First-principles data

Y₂Te₃ (No. 166), tellurium-site vacancy, 6c site at fractional coordinates (0, 0, 0.22), growth optimized for forming this defect by r2SCAN+rVV10 with HSE06 band edges (remark: further charges may be stable) => formation energy with Fermi level at valence band top (charge +2) 1.17 eV, formation energy with Fermi level at valence band top (charge +1) 1.85 eV, formation energy with Fermi level at valence band top (charge 0) 3.19 eV
Zr₀.₇₅Nb₀.₂₅O₂ (No. 14), randomly mixed alloy by DFT (r2SCAN) => mean sizes of spin moments in atomic spheres (Nb) 0.42 μB
Al₀.₉₆₉B₀.₀₃₁P (No. 216), randomly mixed alloy by hybrid DFT (HSE06) => gaps to the conduction edge at other points (near k = (0.83, 0, 0)) 2.42 eV
VO(S₂O₇)(SO₄) (No. 2), (010) surface, terminated by O over 4 O, from the bulk band edges by r2SCAN+rVV10 => ionization energy 8.86 eV
CaAl2Si2-type BaMg₂As₂ (No. 164), hydrogen interstitial by DD-RSH-CAM => transition level above valence band (+1/-1) 0.95 eV, transition level below conduction band (+1/-1) 0.88 eV
trigonal CsNO₃(101̄0) slab, terminated by O over O, O and 2 N, from the bulk band edges by hybrid DFT (HSE06) => ionization energy 7.36 eV
Sr3Se2S (P-3m1), (10-11) surface, ending in half a plane of S over Sr by r2SCAN+rVV10 => surface energy 0.81 J/m2
GaRuO4 (P21/c), (001) surface, ending in 2 O over GaRu by DFT (r2SCAN) => surface energy 1.46 J/m2